Crystal	Space group	Case	Functional	Energy relative to the unstrained cell [meV/atom]	Uniaxial stress, positive in tension [GPa]
MgZnS2	P3m1, No. 156	+3% uniaxial strain along [1-100]	PET-MAD-S 1.6 (machine-learned potential)	4.052	2.121
CdInGaSe2Te2	C2, No. 5	-2.4% uniaxial strain along [001]	r²SCAN	1.593	-0.660
NbP2	C2/m	+1.2% uniaxial strain along [010]	AM05	1.553	2.898
LiNbO3-type ZnSnO3	R3c	+1.5% uniaxial strain along [1-100]	r²SCAN	1.860	3.523